Simulation summary

We ran GGA-PBE on the (100) BiCuSeO surface [P4/nmm] (t_film = 5.9 Å) and found that its mean distance to the nearest neighbour is 2.317 Å, its distance between the film's outermost nuclei is 4.503 Å and its shortest distance between two atoms is 2.192 Å.
When the (010) ordered AlP0.75As0.25 surface [Cm] (t_film = 5.9 Å) is calculated with r²SCAN, the mean distance to the nearest neighbour is 2.346 Å, the distance between the film's outermost nuclei is 4.437 Å and the shortest distance between two atoms is 2.308 Å.
We ran GGA-PBE on the (110) FePt2Hg surface [P4/mmm] (t_film = 8.1 Å) and found that its mean distance to the nearest neighbour is 2.665 Å, its distance between the film's outermost nuclei is 7.174 Å and its shortest distance between two atoms is 2.535 Å.
We ran GGA-PBE on the (0001) hexagonal GdCl3 surface (t_film = 8.1 Å) and found that its mean distance to the nearest neighbour is 2.713 Å, its distance between the film's outermost nuclei is 6.679 Å and its shortest distance between two atoms is 2.686 Å.
We ran PBE+D3(BJ) on a two-dimensional crystal of BiSbTe3 [C2/m] (2 monolayers) and found that its mean distance to the nearest neighbour is 3.028 Å, its height between the outermost atoms is 17.56 Å and its mean spacing of the layers is 10.10 Å.
When a (11-20)-oriented film of CoPdNi (~8 Å thick, outermost Pd replaced by Fe) is calculated with GGA-PBEsol, the mean distance to the nearest neighbour is 2.371 Å, the height between the outermost atoms is 6.295 Å and the distance from a replaced site to the nearest atom of the rest of the film is 2.462 Å.
When the (001) NiCu surface [P4/nmm] (t_film = 21.1 Å) is calculated with GGA-PBEsol, the mean distance to the nearest neighbour is 2.454 Å, the distance between the film's outermost nuclei is 19.31 Å and the shortest distance between two atoms is 2.427 Å.
When the (11-20) YAgSe2 surface [P3m1] (t_film = 8.3 Å) is calculated with LDA, the mean distance to the nearest neighbour is 2.591 Å, the distance between the film's outermost nuclei is 6.650 Å and the shortest distance between two atoms is 2.508 Å.
We ran GGA-PBE on the (001) B20 RuSi surface (t_film = 4.7 Å) and found that its mean distance to the nearest neighbour is 2.395 Å, its distance between the film's outermost nuclei is 3.026 Å and its shortest distance between two atoms is 2.392 Å.
When a two-dimensional crystal of CdPTe3 [R-3] (1 monolayer) is calculated with rev-vdW-DF2, the mean distance to the nearest neighbour is 2.543 Å, the height between the outermost atoms is 3.744 Å and the lattice constant a is 7.043 Å.
When the (100) Hf5TiC6 surface [C2/m] (t_film = 4.8 Å) is calculated with GGA-PBEsol, the mean distance to the nearest neighbour is 2.220 Å, the distance between the film's outermost nuclei is 3.150 Å and the shortest distance between two atoms is 2.195 Å.
We ran GGA-PBE on the (110) AlTaO4 surface [I4_1md] (t_film = 6.9 Å) and found that its mean distance to the nearest neighbour is 1.884 Å, its distance between the film's outermost nuclei is 6.553 Å and its shortest distance between two atoms is 1.859 Å.